According to harmonic transition-state theory on RPBE//rev-vdW-DF2, the reaction Rh(C2H4)2(acac)* + H* → Rh(C2H4)2* + Hacac* on Rh(111) (Hacac: acetylacetone (enol), acac: acetylacetonate) (remark: only an estimate, as no saddle converged) has a log10(kf/s⁻¹) at 200 °C, per site at unit coverages of 8.0, a log10(kf/s⁻¹) at 300 °C, per site at unit coverages of 9.3, a log10(kf/s⁻¹) at 400 °C, per site at unit coverages of 10.1 and a log10 of the reverse reaction rate per site in s⁻¹ at unit coverages and 300 °C of 7.6.
According to harmonic transition-state theory on RPBE//rev-vdW-DF2, the reaction CHCC* → CHC* + C* on Al/Sc-terminated Al3Sc(111) (remark: a much lower path may exist) has a log10(kf/s⁻¹) at 200 °C of -3.3, a log10(kf/s⁻¹) at 300 °C of -0.5 and a log10(kf/s⁻¹) at 400 °C of 1.5.
At the harmonic transition-state theory on optB88-vdW//rev-vdW-DF2 level, the reaction Ir(cod)(Cp)* + H* → Ir(cod)* + CpH* on Ir(111) (cod: 1,5-cyclooctadiene) (remark: the same calculation in rev-vdW-DF2 missed its lab check on barriers; the path may rise further; only an estimate, as no saddle converged) shows a log10(kf/s⁻¹) at 200 °C, per site at unit coverages of -1.5, a log10(kf/s⁻¹) at 300 °C, per site at unit coverages of 1.0, a log10(kf/s⁻¹) at 400 °C, per site at unit coverages of 2.8 and a log10 of the reverse reaction rate per site in s⁻¹ at unit coverages and 300 °C of -18.8.
At the harmonic transition-state theory on r2SCAN+rVV10//rev-vdW-DF2 level, the reaction IrCl(CO)3* + AlI2* → Ir(CO)3* + AlClI2* on Al/Ir-terminated IrAl(110) (remark: the same calculation in rev-vdW-DF2 missed its lab check on barriers; only an estimate, as no saddle converged) shows a log10(kf/s⁻¹) at 200 °C, per site at unit coverages of 13.0, a log10(kf/s⁻¹) at 300 °C, per site at unit coverages of 13.1, a log10(kf/s⁻¹) at 400 °C, per site at unit coverages of 13.1 and a log10 of the reverse reaction rate per site in s⁻¹ at unit coverages and 300 °C of -0.1.
At the harmonic transition-state theory on RPBE//rev-vdW-DF2 level, the surface dissociation step SiHI* + * → SiH* + I* on Ni/Si-terminated NiSi(111) shows a log10(kf/s⁻¹) at 200 °C of 8.0, a log10(kf/s⁻¹) at 300 °C of 8.9, a log10(kf/s⁻¹) at 400 °C of 9.5 and a log10 of the reverse reaction rate per site in s⁻¹ at unit coverages and 300 °C of 1.1.
At the harmonic transition-state theory on RPBE//rev-vdW-DF2 level, the H-transfer step from adsorbed BHN(CH3)2 to the Mo(110) surface, BHN(CH3)2* → BN(CH3)2* + H* shows a log10(kf/s⁻¹) at 200 °C of 10.3, a log10(kf/s⁻¹) at 300 °C of 10.9, a log10(kf/s⁻¹) at 400 °C of 11.2 and a log10 of the reverse reaction rate per site in s⁻¹ at unit coverages and 300 °C of 9.9.
According to harmonic transition-state theory on rev-vdW-DF2, cyclo[CH(O)CH2CH2CHCHCH2CH2CH]_ad + O_ad → cyclo[C(O)CH2CH2CHCHCH2CH2CH]_ad + OH_ad on the (111) surface of Cu (remark: this method missed its lab check on barriers) has a log10(kf/s⁻¹) at 200 °C, per site at unit coverages of 5.6, a log10(kf/s⁻¹) at 300 °C, per site at unit coverages of 7.0, a log10(kf/s⁻¹) at 400 °C, per site at unit coverages of 8.0 and a log10 of the reverse reaction rate per site in s⁻¹ at unit coverages and 300 °C of -1.8.
According to harmonic transition-state theory on RPBE//rev-vdW-DF2, the reaction PH2* → PH* + H* on Si-terminated tetragonal MoSi2(112) has a log10(kf/s⁻¹) at 200 °C of 4.5, a log10(kf/s⁻¹) at 300 °C of 5.8, a log10(kf/s⁻¹) at 400 °C of 6.8 and a log10 of the reverse reaction rate per site in s⁻¹ at unit coverages and 300 °C of 3.9.
According to harmonic transition-state theory on RPBE//rev-vdW-DF2, the surface reaction CH2NH2(ads) → CH2NH(ads) + H(ads) on ScSi(010) with mixed Sc/Si termination (c < a < b) has a log10(kf/s⁻¹) at 200 °C of 2.7, a log10(kf/s⁻¹) at 300 °C of 4.5, a log10(kf/s⁻¹) at 400 °C of 5.7 and a log10 of the reverse reaction rate per site in s⁻¹ at unit coverages and 300 °C of 2.9.
At the harmonic transition-state theory on rev-vdW-DF2 level, the O-transfer step from adsorbed CFO to the W(110) surface, CFO* → CF* + O* (remark: this method missed its lab check on barriers) shows a log10(kf/s⁻¹) at 200 °C of 10.8, a log10(kf/s⁻¹) at 300 °C of 11.2, a log10(kf/s⁻¹) at 400 °C of 11.5 and a log10 of the reverse reaction rate per site in s⁻¹ at unit coverages and 300 °C of -4.2.
At the harmonic transition-state theory on RPBE//rev-vdW-DF2 level, the reaction SiCl2I2* → SiClI2* + Cl* on Ru/Si-terminated CsCl-type RuSi(110) (remark: the path may rise further; it probably has a faster way to split; only an estimate, as no saddle converged; further bonds break past the saddle; the reactant is unbound in this method, so this means little) shows a log10(kf/s⁻¹) at 200 °C of 10.6, a log10(kf/s⁻¹) at 300 °C of 10.9 and a log10(kf/s⁻¹) at 400 °C of 11.0.
According to harmonic transition-state theory on rev-vdW-DF2, CCHOH* → CHC* + OH* on Ru(0001) (remark: this method missed its lab check on barriers) has a log10(kf/s⁻¹) at 200 °C of 6.5, a log10(kf/s⁻¹) at 300 °C of 7.6, a log10(kf/s⁻¹) at 400 °C of 8.4 and a log10 of the reverse reaction rate per site in s⁻¹ at unit coverages and 300 °C of 2.2.
At the harmonic transition-state theory on optB88-vdW//rev-vdW-DF2 level, TaNBr2_ad + H_ad → TaNBr_ad + HBr_ad on TaN(10-11) (ε phase, N-terminated) (remark: the same calculation in rev-vdW-DF2 missed its lab check on barriers; only an estimate, as no saddle converged) shows a log10(kf/s⁻¹) at 200 °C, per site at unit coverages of -14.5, a log10(kf/s⁻¹) at 300 °C, per site at unit coverages of -9.5 and a log10(kf/s⁻¹) at 400 °C, per site at unit coverages of -5.9.
At the harmonic transition-state theory on RPBE//rev-vdW-DF2 level, the reaction PF* → F* + P* on Co/Si-terminated CoSi(100) shows a log10(kf/s⁻¹) at 200 °C of 9.3, a log10(kf/s⁻¹) at 300 °C of 9.9, a log10(kf/s⁻¹) at 400 °C of 10.3 and a log10 of the reverse reaction rate per site in s⁻¹ at unit coverages and 300 °C of 1.4.
At the harmonic transition-state theory on RPBE//rev-vdW-DF2 level, the reaction Al(CH3)2ClF* + TiF3* → Ti(CH3)F3* + Al(CH3)ClF* on Al-terminated γ-TiAl(110) (remark: may include the slab's own magnetism; the saddle is only one stage's, and another may be higher; the barrier may be too low, as DFT didn't follow the whole path; DFT didn't follow the whole path) shows a log10(kf/s⁻¹) at 200 °C, per site at unit coverages of 2.0, a log10(kf/s⁻¹) at 300 °C, per site at unit coverages of 3.7 and a log10(kf/s⁻¹) at 400 °C, per site at unit coverages of 4.9.
According to harmonic transition-state theory on optB88-vdW//rev-vdW-DF2, the reaction Mo(NH)F6* → MoF6* + NH* on Mo/N-terminated β-Mo2N(001) (remark: the same calculation in rev-vdW-DF2 missed its lab check on barriers) has a log10(kf/s⁻¹) at 200 °C of 6.9, a log10(kf/s⁻¹) at 300 °C of 7.8, a log10(kf/s⁻¹) at 400 °C of 8.4 and a log10 of the reverse reaction rate per site in s⁻¹ at unit coverages and 300 °C of -1.6.
According to harmonic transition-state theory on r2SCAN+rVV10//rev-vdW-DF2, the reaction Pt(MeCp)(CH3)3* → Pt(MeCp)(CH2)(CH3)2* + H* on Si-terminated PtSi(011) (axes b < a < c) (remark: the same calculation in rev-vdW-DF2 missed its lab check on barriers) has a log10(kf/s⁻¹) at 200 °C of -2.5, a log10(kf/s⁻¹) at 300 °C of 0.1, a log10(kf/s⁻¹) at 400 °C of 1.9, a log10 of the reverse reaction rate per site in s⁻¹ at unit coverages and 300 °C of -18.4 and a common logarithm of the reaction probability per molecule striking the surface from the gas at 300 °C of -7.6.
According to harmonic transition-state theory on r2SCAN+rVV10//rev-vdW-DF2, the reaction SiF2I* → SiF2* + I* on Si-terminated IrSi(011) (axes b < a < c) (remark: the same calculation in rev-vdW-DF2 missed its lab check on barriers) has a log10(kf/s⁻¹) at 200 °C of 12.0, a log10(kf/s⁻¹) at 300 °C of 12.0, a log10(kf/s⁻¹) at 400 °C of 12.1 and a log10 of the reverse reaction rate per site in s⁻¹ at unit coverages and 300 °C of 6.5.
According to harmonic transition-state theory on optB88-vdW//rev-vdW-DF2, the elementary step PH2* + * → PH* + H* on θ-CuAl2(001) with Al termination (remark: the same calculation in rev-vdW-DF2 missed its lab check on barriers) has a log10(kf/s⁻¹) at 200 °C of 8.9, a log10(kf/s⁻¹) at 300 °C of 9.6, a log10(kf/s⁻¹) at 400 °C of 10.1 and a log10 of the reverse reaction rate per site in s⁻¹ at unit coverages and 300 °C of 5.0.
At the harmonic transition-state theory on optB88-vdW//rev-vdW-DF2 level, the surface dissociation step CH2CHNH2* + * → CHCHNH2* + H* on Al/Ni-terminated NiAl(110) (remark: the same calculation in rev-vdW-DF2 missed its lab check on barriers) shows a log10(kf/s⁻¹) at 200 °C of 5.4, a log10(kf/s⁻¹) at 300 °C of 6.6, a log10(kf/s⁻¹) at 400 °C of 7.5, a log10 of the reverse reaction rate per site in s⁻¹ at unit coverages and 300 °C of 6.6 and a common logarithm of the reaction probability per molecule striking the surface from the gas at 300 °C of -4.7.
At the harmonic transition-state theory on rev-vdW-DF2 level, SiH2N(CH3)2* → N(CH3)2* + SiH2* on the Si-terminated HfSi(210) surface (b < c < a) (remark: this method missed its lab check on barriers) shows a log10(kf/s⁻¹) at 200 °C of 5.2, a log10(kf/s⁻¹) at 300 °C of 6.7, a log10(kf/s⁻¹) at 400 °C of 7.8 and a log10 of the reverse reaction rate per site in s⁻¹ at unit coverages and 300 °C of 8.4.
According to harmonic transition-state theory on RPBE//rev-vdW-DF2, the step in which adsorbed Al(CH3)3Cl and adsorbed RhCl2 react to give adsorbed Al(CH3)2Cl and adsorbed Rh(CH3)Cl2 on Al/Rh-terminated RhAl(110) (remark: a pose with a barely broken bond is lower; the saddle is only one stage's, and another may be higher; DFT didn't follow the whole path) has a log10(kf/s⁻¹) at 200 °C, per site at unit coverages of 9.6, a log10(kf/s⁻¹) at 300 °C, per site at unit coverages of 10.4 and a log10(kf/s⁻¹) at 400 °C, per site at unit coverages of 10.9.
According to harmonic transition-state theory on RPBE//rev-vdW-DF2, CCHCHC* → 2 CHC* on N/Ti-terminated TiN(100) (remark: a much lower path may exist) has a log10(kf/s⁻¹) at 200 °C of 1.3, a log10(kf/s⁻¹) at 300 °C of 3.9, a log10(kf/s⁻¹) at 400 °C of 5.7 and a log10 of the reverse reaction rate per site in s⁻¹ at unit coverages and 300 °C of 1.3.
At the harmonic transition-state theory on rev-vdW-DF2 level, the reaction cyclo[C(CH2CH3)(SiCl2)CHCHCHCH]* → (EtCp)* + SiCl2* on Si-terminated NiSi2(111) (remark: this method missed its lab check on barriers) shows a log10(kf/s⁻¹) at 200 °C of -0.5, a log10(kf/s⁻¹) at 300 °C of 1.9, a log10(kf/s⁻¹) at 400 °C of 3.7 and a log10 of the reverse reaction rate per site in s⁻¹ at unit coverages and 300 °C of 0.4.